DFT results

When an intermediate of the gas-phase ligand exchange Ru(dmpd)2 + AlH3 → RuH(dmpd) + AlH2(dmpd) (singlet, with both the old and the new bonds; dmpd: 2,4-dimethylpentadienyl) is calculated with ωB97X-D3(BJ), the Al-C bond distance (bond that forms during the reaction) is 1.99 angstrom and the Mayer bond index of the Al-C bond that the reaction creates is 0.97.